Computed values

1. Hg$_3$Cd$_3$S$_4$Se$_2$ [P3m1, no. 156]: PET-OMAD-S (machine-learned potential) shear modulus (VRH average) 14.44 GPa, Young's modulus (Voigt–Reuss–Hill average) 39.85 GPa, elastic stiffness coefficient c$_{11}$ 75.90 GPa, elastic stiffness coefficient c$_{12}$ 49.13 GPa, elastic stiffness coefficient c$_{13}$ 40.84 GPa, elastic stiffness coefficient c$_{33}$ 86.35 GPa
2. magnesium titanium oxide (MgTiO$_3$) [Pm$\bar{3}$m, no. 221]: PBEsol shear modulus (VRH average) 91.57 GPa, Young's modulus (Voigt–Reuss–Hill average) 237.3 GPa, elastic stiffness coefficient c$_{11}$ 363.4 GPa, elastic stiffness coefficient c$_{12}$ 108.5 GPa, elastic stiffness coefficient c$_{44}$ 73.21 GPa
3. ordered Si$_{0.5}$Sn$_{0.5}$ [P3m1, no. 156]: PW91 shear modulus (VRH average) 37.32 GPa, Young's modulus (Voigt–Reuss–Hill average) 91.67 GPa, elastic stiffness coefficient c$_{11}$ 111.6 GPa, elastic stiffness coefficient c$_{12}$ 32.63 GPa, elastic stiffness coefficient c$_{13}$ 24.95 GPa
4. tin zirconium oxide (SnZrO$_3$) [Pm$\bar{3}$m, no. 221], external pressure of 5 GPa: PET-MAD-S 1.6 (machine-learned potential) shear modulus (VRH average) 82.31 GPa, Young's modulus (Voigt–Reuss–Hill average) 215.2 GPa, elastic stiffness coefficient c$_{11}$ 364.6 GPa, elastic stiffness coefficient c$_{12}$ 96.35 GPa, elastic stiffness coefficient c$_{44}$ 58.70 GPa, ν$_{VRH}$ 0.307
5. barium zirconium tin oxide (Ba$_2$ZrSnO$_6$) [P4/mmm, no. 123]: rigid-ion Morse (force field) shear modulus (VRH average) 97.83 GPa, Young's modulus (Voigt–Reuss–Hill average) 245.3 GPa, elastic stiffness coefficient c$_{11}$ 293.1 GPa, elastic stiffness coefficient c$_{12}$ 112.7 GPa, elastic stiffness coefficient c$_{13}$ 89.97 GPa, elastic stiffness coefficient c$_{33}$ 324.4 GPa
6. SiPBr [Ima2]: PET-MAD-S 1.6+D3(BJ) (machine-learned potential) (remark: doubtful: it relaxed to a cell whose proportions differ from the given one's by over 8%) shear modulus (VRH average) 7.00 GPa, Young's modulus (Voigt–Reuss–Hill average) 18.09 GPa, ν$_{VRH}$ 0.292
7. Mn2Ni3Zn [P4/mmm]: MACE-MPA-0 (machine-learned potential) shear modulus (VRH average) 57.69 GPa, Young's modulus (Voigt–Reuss–Hill average) 153.5 GPa, elastic stiffness coefficient c$_{11}$ 174.9 GPa, elastic stiffness coefficient c$_{12}$ 140.5 GPa, elastic stiffness coefficient c$_{13}$ 135.8 GPa, elastic stiffness coefficient c$_{33}$ 180.2 GPa
8. scandium ruthenium aluminum oxide (ScRuAl$_2$O$_6$) [R3, no. 146]: PET-OMat-S (machine-learned potential) shear modulus (VRH average) 80.63 GPa, Young's modulus (Voigt–Reuss–Hill average) 212.4 GPa, elastic stiffness coefficient c$_{11}$ 335.4 GPa, elastic stiffness coefficient c$_{12}$ 175.8 GPa, elastic stiffness coefficient c$_{13}$ 119.1 GPa, elastic stiffness coefficient c$_{33}$ 269.3 GPa
9. Mo3CoPt2Si3 [P3m1]: PET-OMat-S (machine-learned potential) shear modulus (VRH average) 37.08 GPa, Young's modulus (Voigt–Reuss–Hill average) 104.0 GPa, elastic stiffness coefficient c$_{11}$ 225.3 GPa, elastic stiffness coefficient c$_{12}$ 164.4 GPa, elastic stiffness coefficient c$_{13}$ 138.1 GPa, elastic stiffness coefficient c$_{33}$ 273.6 GPa
10. Sn2GeSiO8 [P2]: SevenNet-0 (machine-learned potential) shear modulus (VRH average) 97.36 GPa, Young's modulus (Voigt–Reuss–Hill average) 252.2 GPa, ν$_{VRH}$ 0.295, longitudinal sound speed in the polycrystalline material 7.353 km s⁻¹, speed of sound (shear waves, polycrystal) 3.963 km s⁻¹, elastic Debye temperature θ$_D$ 603.3 K
11. CsCl-type CoSi [Pm-3m]: PET-OMat-S (machine-learned potential) (remark: doubtful: the cell is unstable against strain in DFT) shear modulus (VRH average) 37.06 GPa, Young's modulus (Voigt–Reuss–Hill average) 104.7 GPa, elastic stiffness coefficient c$_{11}$ 214.2 GPa, elastic stiffness coefficient c$_{12}$ 193.8 GPa, elastic stiffness coefficient c$_{44}$ 81.07 GPa, ν$_{VRH}$ 0.413
12. titanium tantalum tungsten carbide (Ti$_4$TaW$_3$C$_4$) [Cm, no. 8]: PET-MAD-S 1.6 (machine-learned potential) shear modulus (VRH average) 98.96 GPa, Young's modulus (Voigt–Reuss–Hill average) 258.9 GPa, ν$_{VRH}$ 0.308, longitudinal sound speed in the polycrystalline material 5.808 km s⁻¹, speed of sound (shear waves, polycrystal) 3.058 km s⁻¹, elastic Debye temperature θ$_D$ 436.2 K
13. scandium zinc indium oxide (Sc$_3$Zn$_2$InO$_8$) [Cm, no. 8]: MACE-MPA-0 (machine-learned potential) shear modulus (VRH average) 51.17 GPa, Young's modulus (Voigt–Reuss–Hill average) 136.8 GPa
14. Sc-Ni-Bi compound ScNiBi [F$\bar{4}$3m, no. 216], using the ScNiSb cell parameters: r2SCAN shear modulus (VRH average) 71.22 GPa, Young's modulus (Voigt–Reuss–Hill average) 180.8 GPa, elastic stiffness coefficient c$_{11}$ 237.3 GPa, elastic stiffness coefficient c$_{12}$ 77.61 GPa, elastic stiffness coefficient c$_{44}$ 65.98 GPa
15. InGa2N3 [Imm2]: MACE-MPA-0+D3(BJ) (machine-learned potential) shear modulus (VRH average) 77.43 GPa, Young's modulus (Voigt–Reuss–Hill average) 197.6 GPa, ν$_{VRH}$ 0.276, Vickers hardness (empirical model) 11.69 GPa, longitudinal sound speed in the polycrystalline material 6.216 km s⁻¹, speed of sound (shear waves, polycrystal) 3.457 km s⁻¹
16. Pd3In2CuSn2 [Pmm2]: MACE-MPA-0 (machine-learned potential) (remark: doubtful: it relaxed to a cell whose proportions differ from the given one's by over 8%) shear modulus (VRH average) 11.78 GPa, Young's modulus (Voigt–Reuss–Hill average) 32.96 GPa, ν$_{VRH}$ 0.399, longitudinal sound speed in the polycrystalline material 2.808 km s⁻¹, speed of sound (shear waves, polycrystal) 1.152 km s⁻¹, elastic Debye temperature θ$_D$ 143.3 K
17. WS2 [Fd-3m], on the lattice of SnS2: PET-MAD-S 1.6 (machine-learned potential) shear modulus (VRH average) 10.94 GPa, Young's modulus (Voigt–Reuss–Hill average) 23.91 GPa, elastic stiffness coefficient c$_{11}$ 19.77 GPa, elastic stiffness coefficient c$_{12}$ 4.81 GPa, elastic stiffness coefficient c$_{44}$ 14.11 GPa, ν$_{VRH}$ 0.093; vs observed: WS2 (P63/mmc): Young's modulus 302.4 GPa (monolayer)
18. InAl3O6 [Cm]: PBE shear modulus (VRH average) 74.59 GPa, Young's modulus (Voigt–Reuss–Hill average) 193.5 GPa, ν$_{VRH}$ 0.297, longitudinal sound speed in the polycrystalline material 7.617 km s⁻¹, speed of sound (shear waves, polycrystal) 4.094 km s⁻¹
19. LiBiPCl [Pmn21]: PET-MAD-S 1.6 (machine-learned potential) shear modulus (VRH average) 15.01 GPa, Young's modulus (Voigt–Reuss–Hill average) 36.82 GPa, ν$_{VRH}$ 0.227, longitudinal sound speed in the polycrystalline material 2.952 km s⁻¹, speed of sound (shear waves, polycrystal) 1.755 km s⁻¹, elastic Debye temperature θ$_D$ 200.4 K
20. scandium aluminum oxide (Sc$_3$AlO$_6$) [R3, no. 146]: PBEsol shear modulus (VRH average) 92.70 GPa, Young's modulus (Voigt–Reuss–Hill average) 239.6 GPa, elastic stiffness coefficient c$_{11}$ 347.1 GPa, elastic stiffness coefficient c$_{12}$ 164.6 GPa, elastic stiffness coefficient c$_{13}$ 116.6 GPa
21. MgIn2As2 [R-3m]: PET-MAD-S 1.6 (machine-learned potential) shear modulus (VRH average) 25.60 GPa, Young's modulus (Voigt–Reuss–Hill average) 66.52 GPa, elastic stiffness coefficient c$_{11}$ 91.65 GPa, elastic stiffness coefficient c$_{12}$ 35.12 GPa, elastic stiffness coefficient c$_{13}$ 34.01 GPa, elastic stiffness coefficient c$_{33}$ 108.6 GPa
22. GaAlPBi [Pmm2]: PBEsol shear modulus (VRH average) 29.52 GPa, Young's modulus (Voigt–Reuss–Hill average) 75.76 GPa, ν$_{VRH}$ 0.283, longitudinal sound speed in the polycrystalline material 4.217 km s⁻¹, speed of sound (shear waves, polycrystal) 2.320 km s⁻¹, elastic Debye temperature θ$_D$ 261.6 K
23. Co-Al-Ni compound CoAlNi$_2$ [R3m, no. 160]: PET-OMat-S (machine-learned potential) shear modulus (VRH average) 76.26 GPa, Young's modulus (Voigt–Reuss–Hill average) 197.9 GPa, elastic stiffness coefficient c$_{11}$ 274.3 GPa, elastic stiffness coefficient c$_{12}$ 114.2 GPa, elastic stiffness coefficient c$_{13}$ 86.71 GPa, elastic stiffness coefficient c$_{33}$ 344.0 GPa
24. Ti-Li compound TiLi$_2$ [P6$_3$/mmc, no. 194]: SevenNet-0 (machine-learned potential) shear modulus (VRH average) 15.55 GPa, Young's modulus (Voigt–Reuss–Hill average) 43.40 GPa, elastic stiffness coefficient c$_{11}$ 88.77 GPa, elastic stiffness coefficient c$_{12}$ 59.47 GPa, elastic stiffness coefficient c$_{13}$ 58.32 GPa, elastic stiffness coefficient c$_{33}$ 90.41 GPa
25. potassium strontium phosphide (K$_5$Sr$_2$P$_3$) [Fmmm, no. 69]: MACE-MPA-0 (machine-learned potential) shear modulus (VRH average) 12.95 GPa, Young's modulus (Voigt–Reuss–Hill average) 32.27 GPa, elastic stiffness coefficient c$_{11}$ 39.77 GPa, elastic stiffness coefficient c$_{12}$ 17.69 GPa, elastic stiffness coefficient c$_{13}$ 11.04 GPa, elastic stiffness coefficient c$_{33}$ 33.44 GPa
26. indium scandium oxide (InScO$_3$) [C2/m, no. 12]: SevenNet-l3i5 (machine-learned potential) shear modulus (VRH average) 33.56 GPa, Young's modulus (Voigt–Reuss–Hill average) 92.96 GPa
27. Co-Cu compound CoCu$_5$ [P4/mmm, no. 123]: MACE-MPA-0 (machine-learned potential) shear modulus (VRH average) 52.09 GPa, Young's modulus (Voigt–Reuss–Hill average) 138.8 GPa, elastic stiffness coefficient c$_{11}$ 238.5 GPa, elastic stiffness coefficient c$_{12}$ 60.82 GPa, elastic stiffness coefficient c$_{13}$ 115.6 GPa, elastic stiffness coefficient c$_{33}$ 180.5 GPa
28. rock-salt InN [Fm$\bar{3}$m, no. 225]: PET-MAD-S 1.6 (machine-learned potential) shear modulus (VRH average) 105.9 GPa, Young's modulus (Voigt–Reuss–Hill average) 267.3 GPa, elastic stiffness coefficient c$_{11}$ 286.6 GPa, elastic stiffness coefficient c$_{12}$ 137.9 GPa, elastic stiffness coefficient c$_{44}$ 134.2 GPa
29. ScGaO3 [R32]: MACE-MPA-0 (machine-learned potential) shear modulus (VRH average) 75.34 GPa, Young's modulus (Voigt–Reuss–Hill average) 198.1 GPa, highest Γ-point phonon frequency of the simulation cell 655.6 1/cm, total energy with respect to the R3c-ordered phase 11.93 meV/atom, ν$_{VRH}$ 0.315, longitudinal sound speed in the polycrystalline material 7.529 km s⁻¹
30. ordered CdTe$_{0.5}$S$_{0.5}$ [P4/mmm, no. 123]: r2SCAN shear modulus (VRH average) 30.43 GPa, Young's modulus (Voigt–Reuss–Hill average) 78.89 GPa, elastic stiffness coefficient c$_{11}$ 101.6 GPa, elastic stiffness coefficient c$_{12}$ 49.67 GPa, elastic stiffness coefficient c$_{13}$ 40.93 GPa, elastic stiffness coefficient c$_{33}$ 114.3 GPa
31. cubic HfPbO$_3$: rVV10 shear modulus (VRH average) 88.11 GPa, Young's modulus (Voigt–Reuss–Hill average) 225.1 GPa, elastic stiffness coefficient c$_{11}$ 325.8 GPa, elastic stiffness coefficient c$_{12}$ 89.68 GPa, elastic stiffness coefficient c$_{44}$ 72.33 GPa
32. Ir2GaBi [P-6m2]: PET-OMAD-S (machine-learned potential) shear modulus (VRH average) 42.58 GPa, Young's modulus (Voigt–Reuss–Hill average) 116.5 GPa, elastic stiffness coefficient c$_{11}$ 166.8 GPa, elastic stiffness coefficient c$_{12}$ 132.3 GPa, elastic stiffness coefficient c$_{13}$ 117.2 GPa, elastic stiffness coefficient c$_{33}$ 288.7 GPa